1. Ag2ZnGeTeS3 (Cm), neutral V_Zn, Zn-rich limit: r2SCAN+rVV10 ΔE_f 2.02 eV
2. NaGeSbTe3 (P3m1), neutral V_Te, Te-rich limit: r²SCAN ΔE_f 1.73 eV
3. Mg2CdSe3 (C2/m), neutral V_Se, Se-rich limit: r2SCAN+rVV10 ΔE_f 3.01 eV
4. Ti6AlSi (P-6m2), neutral V_Ti, Ti-rich limit: r²SCAN ΔE_f 1.95 eV
5. andalusite-type Al2GeO5, neutral V_Al, Al-rich limit: r²SCAN ΔE_f 12.74 eV
6. spinel MgIn2O4 (Fd-3m), neutral O vacancy, O-rich: r²SCAN ΔE_f 4.77 eV
7. MnGa2F6 (Pnma), neutral V_Ga, Ga-rich limit: r²SCAN ΔE_f 0.92 eV
8. SrHf2N3 (P-3m1), neutral V_N, N-rich limit: r²SCAN ΔE_f 3.98 eV
9. Sc4As3Se (Cmmm), neutral Se vacancy, Se-rich: r²SCAN ΔE_f 4.46 eV
10. CdZn3S4 (P-43m), neutral V_S, S-rich limit: r²SCAN ΔE_f 3.45 eV
11. calcite-type AlBO3, neutral V_O, O-rich limit: r2SCAN+rVV10 ΔE_f 7.30 eV
12. Ca4Pd4Si3 (C2/c), neutral Ca vacancy, Ca-rich: r²SCAN ΔE_f 2.20 eV